DFT results

TASK on r2SCAN geometries run on InAlP2 in the P-4m2 structure with 6.25% substitution of Al by Ge (6.8×10²⁰ cm⁻³), neutral dopants arranged periodically in an ordered alloy, fixed undoped r2SCAN cell, without spin-orbit interaction (remark: not checked against measurements) finished: computed mean energy of the in-gap dopant band (majority spin, VBM = 0) = 1.85 eV, computed minimum energy E_min of the impurity-derived majority-spin gap states (vs. VBM) = 1.70 eV, computed height of the majority-spin in-gap dopant band top above the VB edge = 1.94 eV, fractional occupation of the majority-spin impurity band in the band gap = 100 %, projection of the spin-up (majority) in-gap impurity band onto the Ge atom = 29 %, degree of localisation of the majority-spin in-gap impurity band on the atoms neighbouring Ge = 46 %